Calculated properties

| Crystal | Space group | Method | Volume-normalised absorption cross-section of a small spherical particle in water over 400–700 nm [μm²/μm³] | Volume-normalised absorption cross-section of a small spherical particle in water over 700–1350 nm [μm²/μm³] |
|---|---|---|---|---|
| tetragonal Ba2ZnIn4Ga3 | No. 115 | r2SCAN | 12 | 5.3 |
| tetragonal Co4Al | No. 87 | r2SCAN | 18 | 4.8 |
| DyMo6S8 Chevrel phase | - | r2SCAN | 8.0 | 1.1 |
| tetragonal Ta5NbMo4 | No. 123 | r2SCAN | 13 | 4.4 |
| rhombohedral KTiS2 | No. 166 | r2SCAN | 3.3 | 11 |
| monoclinic La3AuAl3 | No. 12 | r2SCAN | 19 | 5.6 |
| tetragonal CaZrP | No. 129 | r2SCAN | 13 | 6.2 |
| tetragonal Ca2Rh4Ge3Sb | No. 115 | r2SCAN | 25 | 5.4 |